Calculated properties

According to HSE06 hybrid DFT, the Pt₃Co₂(1 1 0) surface [#139] (7.6 Å film) (remark: doubtful: it includes the strain energy of another functional's geometry) has a specific surface energy of 1.91 J/m2.
According to MACE-MPA-0 (machine-learned potential), the (110) surface of Ru2NiGeSi2 [P4/mmm] (6.3 Å film) has a specific surface energy of 1.07 J/m2.